Computed values

At the optPBE-vdW level, neutral Ru on the W site in WRu5Si4 [P4/mmm] (40-atom simulation cell) shows an electronic density of states near the Fermi level (within about 0.4 eV) of 0.287 states/eV per atom. At the BEEF-vdW level, Zr4MnRh3 [P4/mmm] shows an electronic density of states near the Fermi level (within about 0.4 eV) of 0.789 states/eV per atom. At the r²SCAN+rVV10 level, BaPtNiAl5(100) surface [Imm2] (d_slab = 10.3 Å) shows an electron work function of 3.85 eV. At the DFT (r2SCAN) level, the (101) surface of RuNi2Al3 [P4/mmm] (8.4 Å film) shows a mean distance to the closest neighbouring atom of 2.436 Å, an extent of the slab's atomic coordinates along the surface normal of 7.140 Å and a minimum interatomic distance of 2.370 Å. According to DFT (LDA), TiAl(001) surface [I4_1/amd] (d_slab = 13.1 Å) (remark: doubtful: it includes the strain energy of another functional's geometry) has a surface energy γ of 1.87 J/m^2. At the DFT (PBEsol) level, LiRuO3(001) surface [Pnma] (d_slab = 10.0 Å) shows an electron work function of 5.67 eV. At the HSE12s level, a neutral vacancy on the N sublattice (site 2 of 4) in In3N2P [P3m1] (36-atom simulation cell) shows an electronic density of states near the Fermi level (within about 0.4 eV) of 0.117 states/eV per atom. According to DFT (r2SCAN), Ge substituting for As (site 1 of 4) in CdAl4As4Se [R3m] (1 in 16) has a substitution energy E_sub of 2.07 eV. At the DFT (r2SCAN) level, Cd substituting for Tl in Tl2ZrF6 [P-3m1] (1 in 6) shows a unit-cell parameter a of 6.094 Å, a c-axis length of 4.807 Å, an average bond length at the dopant site (12 nearest neighbors) of 3.138 Å and a volume change per atom of -0.138 %. According to r²SCAN+rVV10+SOC, a neutral vacancy on the S sublattice (next to 2 Cd and 4 Pb) in PbCdSTe [Pmm2] (32-atom host supercell, chemical potentials taken from the elemental phases) (remark: doubtful: it includes the strain energy of another functional's geometry) has a formation energy of 2.03 eV. According to DFT (r2SCAN), substitutional Cl on the Se site (site 3 of 7) in In2Ga6Se7S [P3m1] (1/21 substitution) (remark: doubtful) has a net spin magnetic moment per cell of 0.250 μ_B and a largest local spin magnetic moment μ_spin of 0.023 μ_B. At the hybrid DFT (HSE06) level, the (110) surface of MgScCuZn [F-43m] (6.8 Å film) (remark: doubtful: it includes the strain energy of another functional's geometry) shows a surface energy γ of 1.28 J/m^2. According to hybrid DFT (HSE06), CsCuZnSe2 [Cmme] has a formation energy from the elements of -0.88 eV atom⁻¹. At the r²SCAN+rVV10 level, CrIr2Rh(100) surface [I-4m2] (d_slab = 7.5 Å) shows a net magnetic moment μ of 0.60 μB/atom. At the rev-vdW-DF2 level, MgHfZn(100) surface [P4/nmm] (d_slab = 9.6 Å) (remark: doubtful: it includes the strain energy of another functional's geometry) shows a surface energy γ of 1.43 J/m^2. At the rVV10 level, MnSnSe4 [C2/m] shows a volume of 24.0 A^3/atom.